First-principles data

Task: estimate the r2SCAN result for the (102) surface of Pd2Cu8AgAu13 (P4mm).
Answer: surface energy σ 1.1 J m⁻²

Task: estimate the r2SCAN result for a ThHfZrN4(110) slab (Cmc2_1, #36).
Answer: surface energy σ 1.6 J m⁻²

Task: estimate the r²SCAN+rVV10 result for a TaPt2S4(001) slab (C2/m, #12).
Answer: surface energy σ 0.2 J m⁻²

Q: What does r2SCAN give for the (110) surface of MgHgSi2N4 (I-4)?
A: The surface energy σ is 1.9 J m⁻².

Q: What does r2SCAN give for an Au2In3(0001) slab (P6_3/mmc, #194)?
A: The surface energy σ is 0.7 J m⁻².

Q: What does r²SCAN+rVV10 give for an Ac2MgZrTe6(10-2) slab (P2_1/c, #14)?
A: The surface energy σ is 0.6 J m⁻².

Task: estimate the r²SCAN+rVV10 result for a PbZn26Te27(110) slab (F-43m, #216).
Answer: surface energy σ 0.4 J m⁻²

Q: What does r2SCAN give for the (110) surface of IrOs2O6 (P42/mnm)?
A: The surface energy σ is 1.6 J m⁻².

Task: estimate the r2SCAN result for a Ti7Ir6Pt3N3(100) slab (Pm-3m, #221).
Answer: surface energy σ 2.1 J m⁻²

Q: What does r²SCAN+rVV10 give for a Pd3Pb3Bi4(105) slab (I4/m, #87)?
A: The surface energy σ is 0.7 J m⁻².

Q: What does r2SCAN give for a SrCaAgIO6(10-1) slab (P2_1, #4) (remark: perhaps lowered by a distortion)?
A: The surface energy σ is 0.8 J m⁻².

Q: What does r2SCAN give for the (011) surface of Cs3WAsSe3 (Pnma) (remark: perhaps lowered by a distortion)?
A: The surface energy σ is 0.2 J m⁻².